PBEsol predicts that a neutral Zn vacancy (VZn) (site 1 of 6) in trigonal Zn6S5Se (#156) (36-atom simulation cell, with respect to the elemental phases) has an E_f of 4.07 eV.

PBE gives the (100) surface plane of tetragonal NiAgIn4 (#97) (13.6 Å thick film) a work function φ of 3.91 eV.

AM05 predicts that a neutral Ru vacancy (VRu) in monoclinic SrRuBi2 (#12) (32-atom simulation cell, with respect to the elemental phases) (remark: doubtful) has an E_f of -0.50 eV.

GLLB-SC gives a sheet of monoclinic ordered MoSSe0.5Te0.5 (#8) (1-layer slab) (remark: doubtful) a CBM effective mass of 0.71 m_0.

PET-OMAD-S (machine-learned potential) gives a sheet of ordered GeSe0.25S0.75 a formation energy per atom of -0.22 eV per atom.

PET-MAD-S 1.6 (machine-learned potential) gives cubic ordered NaZn0.5Hg0.5H3 (#225) a maximum zone-centre vibrational frequency of the computational cell of 1453 cm⁻¹.

PBEsol predicts that the (11-20) surface plane of hexagonal HfTaN2 (#187) (6.0 Å thick film) has a mean density of states in a window of roughly ±0.2 eV centred on EF of 0.438 states/eV per atom.

PBEsol gives a neutral Te vacancy (VTe) in trigonal PtSeTe (#156) (27-atom supercell) an average displacement of first-nearest-neighbor atoms away from the defect site of -0.007 angstrom and a greatest distance moved by any host atom of 0.087 angstrom.

PET-OMat-S (machine-learned potential) gives the (11-20) surface of Pb3S2Se (P-3m1) (8.4 Å film) a specific surface energy of 0.24 J/m2.

LDA predicts that a neutral Tl vacancy (VTl) in cubic Ti6AlTlN2 (#225) (40-atom supercell) (remark: doubtful: the average over energy may be far from the value at the Fermi level itself, and can even change the other way) has a mean density of states in a window of roughly ±0.4 eV centred on EF of 0.946 states/eV per atom.

EAM (force field) predicts that the (101) surface plane of tetragonal AlCu (#123) (10.7 Å thick film) has a specific surface energy of 1.50 J/m2.

PBE predicts that a (110) film of ZnTe (zinc telluride) (~9 Å thick, outermost Te replaced by O) has a work function φ of 5.27 eV.

HSE06 predicts that a Br substitutional on Te (BrTe) in a sheet of Sb2Se2Te (substituted fraction x = 1/7) (remark: doubtful: the k-mesh, or the interpolation on it, may be too coarse) has a theoretical widest band gap in the vicinity of the Fermi level of 0.925 eV, a total spin moment per cell of 1 Bohr magnetons and a maximum local spin moment of 0.033 Bohr magnetons.

Experiment gives bulk InP (F-43m) a band gap of 1.34 eV (298 K). LDA gives the (110) surface plane of InP (indium(III) phosphide) (8.2 Å thick film) a theoretical minimum direct band gap of 1.215 eV.

PBE gives a neutral Ti vacancy (VTi) (site 3 of 3) in orthorhombic TaTi3Si4 (#47) (32-atom supercell) a mean density of states in a window of roughly ±0.4 eV centred on EF of 0.586 states/eV per atom.

PBE+D3(BJ) predicts that a sheet of trigonal WSeTe (#164) (3 layers thick) has a hole effective mass (harmonic mean over directions) of 0.674 m_0.